Simulation summary

Calculations on the (1 0 1) face of Ba1 Fe2 Se4 (I4/m, No. 87) (8.6 Å thick) with PBEsol+DMFT (remark: not the ground state) yield a largest lasting magnetic moment of any d shell in the paramagnetic regime of 1.886 Bohr magnetons and a largest instantaneous d-shell magnetic moment of 2.371 Bohr magnetons.
Calculations on Ni3 Pd1 (P4/mmm, No. 123) with PBEsol+DMFT yield a largest lasting magnetic moment of any d shell in the paramagnetic regime of 0.429 Bohr magnetons, a largest instantaneous d-shell magnetic moment of 1.049 Bohr magnetons and a quasi-particle mass in units of the bare band mass of 2.523.
With PBEsol+DMFT, we obtain for Li substituting for Ga in D019 Fe3Ga (P63/mmc) (1 in 6) a largest lasting magnetic moment of any d shell in the paramagnetic regime of 1.540 Bohr magnetons and a largest instantaneous d-shell magnetic moment of 2.222 Bohr magnetons.
With PBEsol+DMFT, we obtain for the (1 0 1) face of Ruddlesden-Popper Sr3Fe2O6 (11.2 Å thick) (remark: not the ground state) a largest lasting magnetic moment of any d shell in the paramagnetic regime of 4.697 Bohr magnetons and a largest instantaneous d-shell magnetic moment of 4.726 Bohr magnetons.
With PBEsol+DMFT, we obtain for Al5 Co2 Ni2 Pt1 (P4/mmm, No. 123) a largest lasting magnetic moment of any d shell in the paramagnetic regime of 0.156 Bohr magnetons, a largest instantaneous d-shell magnetic moment of 1.321 Bohr magnetons and a quasi-particle mass in units of the bare band mass of 1.236.
Calculations on Fe1 Mn1 Sn4 (I422, No. 97) with PBEsol+DMFT yield a largest lasting magnetic moment of any d shell in the paramagnetic regime of 2.830 Bohr magnetons and a largest instantaneous d-shell magnetic moment of 3.152 Bohr magnetons.
Calculations on Sc6IrCo5 (C2/m) with PBEsol+DMFT yield a largest lasting magnetic moment of any d shell in the paramagnetic regime of 0.228 Bohr magnetons and a largest instantaneous d-shell magnetic moment of 1.419 Bohr magnetons.
Calculations on B substituting for N (site 4 of 8) in Ti2Mo5CrN8 (P3m1) (12.5% B) with PBEsol+DMFT yield a largest lasting magnetic moment of any d shell in the paramagnetic regime of 0.140 Bohr magnetons and a largest instantaneous d-shell magnetic moment of 1.806 Bohr magnetons.
Calculations on Co1 Ni1 Pt2 (I4/mmm, No. 139) with PBEsol+DMFT yield a largest lasting magnetic moment of any d shell in the paramagnetic regime of 1.528 Bohr magnetons, a largest instantaneous d-shell magnetic moment of 1.893 Bohr magnetons and a quasi-particle mass in units of the bare band mass of 2.775.
With PBEsol+DMFT, we obtain for a neutral vacancy on the gallium sublattice (v_Ga) (next to 6 Ga, 3 Hf and 3 V) in Ga2 Hf1 N2 V3 (P3m1, No. 156) (supercell size: 32 atoms) a largest lasting magnetic moment of any d shell in the paramagnetic regime of 0.487 Bohr magnetons and a largest instantaneous d-shell magnetic moment of 1.890 Bohr magnetons.
With PBEsol+DMFT, we obtain for LiAgMn2Zr2S8 (Imm2) (remark: not the ground state) a largest lasting magnetic moment of any d shell in the paramagnetic regime of 4.093 Bohr magnetons and a largest instantaneous d-shell magnetic moment of 4.208 Bohr magnetons.
Calculations on a copper atom occupying a silicon lattice site (Cu_Si) in thortveitite-type yttrium disilicate (1 in every 6 substituted) with PBEsol+DMFT yield a largest lasting magnetic moment of any d shell in the paramagnetic regime of 0.610 Bohr magnetons and a largest instantaneous d-shell magnetic moment of 1.043 Bohr magnetons.
Calculations on the (1 1 1) face of As1 Ni2 (Fm-3m, No. 225) (6.2 Å thick) with PBEsol+DMFT yield a largest lasting magnetic moment of any d shell in the paramagnetic regime of 0.079 Bohr magnetons, a largest instantaneous d-shell magnetic moment of 1.012 Bohr magnetons and a quasi-particle mass in units of the bare band mass of 1.355.
Calculations on Re2 Se5 Te1 V1 (Cm, No. 8) with PBEsol+DMFT yield a largest lasting magnetic moment of any d shell in the paramagnetic regime of 0.429 Bohr magnetons, a largest instantaneous d-shell magnetic moment of 1.913 Bohr magnetons and a quasi-particle mass in units of the bare band mass of 1.200.
Calculations on Zr substituting for Ti in Co2TiO4 (Imma) (1 in 4) with PBEsol+DMFT (remark: not the ground state) yield a largest lasting magnetic moment of any d shell in the paramagnetic regime of 2.863 Bohr magnetons and a largest instantaneous d-shell magnetic moment of 2.889 Bohr magnetons.
With PBEsol+DMFT, we obtain for Co1 Rh1 (I41/amd, No. 141) a largest lasting magnetic moment of any d shell in the paramagnetic regime of 0.732 Bohr magnetons, a largest instantaneous d-shell magnetic moment of 1.654 Bohr magnetons and a quasi-particle mass in units of the bare band mass of 1.922.